Calculated properties

With Tersoff (force field), we obtain for Ge3Si11 [Imm2] (under 3 GPa pressure) a volume of 20 Å3/atom. Calculations on Hf2P2S [P-3m1] with DFT (PBEsol) yield a Voigt–Reuss–Hill shear modulus of 35.87 GPa, a Young's modulus (Voigt–Reuss–Hill average) of 92.21 GPa, a C11 of 93.51 GPa, a C12 of 46.34 GPa and a C13 of 55.21 GPa. With DFT (PBE), we obtain for ZrMoN2 [R-3m] (under 5 GPa pressure) a calculated Eg of 0.0 eV. Calculations on K3SbTe4 [I-43m] with SCAN yield an electron effective mass m* of 0.42 m_0.